| Crystal | Symmetry | Theory | Total magnetic moment per atom [μB/atom] |
|---|---|---|---|
| sulvanite-type Cu3TaSe4 | P-43m | r2SCAN+rVV10 | 0.0 |
| tetragonal Ag8Rh | I4/mmm | DFT (r2SCAN) | 0.0 |
| orthorhombic Cu15Y2Gd3Ba10O35 | Pmmm | DFT (r2SCAN) | 0.0 |
| Ba8Mn8O21 | Pm | DFT (r2SCAN) | 0.0 |
| tetragonal InReZr2 | P4/mmm | DFT (r2SCAN) | 0.0 |
| 1T-platinum(IV) sulfide | - | r2SCAN+rVV10 | 0.0 |
| sphalerite-type cadmium selenide | - | r2SCAN+rVV10 | 0.0 |